First-principles data

Task: estimate the DFT (PBEsol) result for In4PAs2Sb (Pmm2) (-2.4% biaxial strain in the (001) plane).
Answer: cell volume per atom 28.3 Å³ per atom

Task: estimate the PET-OMat-S (machine-learned potential) result for TiCoSi4 (Amm2).
Answer: cell volume per atom 13.2 Å³ per atom

Q: What does PBE+U give for NiS2O5 (C2/c)?
A: The cell volume per atom is 12.9 Å³ per atom.

Q: What does r2SCAN meta-GGA give for Zn3SiSe (P3m1)?
A: The cell volume per atom is 20.4 Å³ per atom.

Q: What does PET-MAD-S 1.6 (machine-learned potential) give for CoNi3Ge2Si2 (Pm) (+3% biaxial strain in the (001) plane)?
A: The cell volume per atom is 12.8 Å³ per atom.

Q: What does Stillinger-Weber (force field) give for Cd2HgZnTe4 (P3m1)?
A: The cell volume per atom is 32.4 Å³ per atom.

Q: What does DFT (PBEsol) give for SiSn (P-6m2)?
A: The cell volume per atom is 26.9 Å³ per atom.

Task: estimate the DFT (PBEsol) result for Sc5In2N7 (C2/m) (+1.6% biaxial strain in the (010) plane).
Answer: cell volume per atom 11.8 Å³ per atom

Task: estimate the DFT (PBE) result for Au2AgPd (P-6m2).
Answer: cell volume per atom 17.2 Å³ per atom

Task: estimate the CHGNet 0.3.0 (machine-learned potential) result for SrCaFe2O6 (P4/mmm).
Answer: cell volume per atom 11.7 Å³ per atom

Q: What does GFN1-xTB (tight binding) give for TiSSe (P-3m1) (remark: doubtful: it relaxed to a cell whose proportions differ from the given one's by over 8%)?
A: The cell volume per atom is 18.2 Å³ per atom.

Q: What does rev-vdW-DF2 give for hexagonal Ge2Sb2Te5 (P-3m1)?
A: The cell volume per atom is 30.1 Å³ per atom.